DFT results

Within PBE, CoNi2Fe in P4/mmm is found to have an energy of mixing from Ni3Fe and Co3Fe in the Pm-3m structure of -10.84 meV/atom, a Poisson's ratio (Hill average) of 0.284, a longitudinal speed of sound in a polycrystal of 6.161 km/s, a transverse speed of sound in a polycrystal of 3.385 km/s and an elastic Debye temperature of 503.7 K.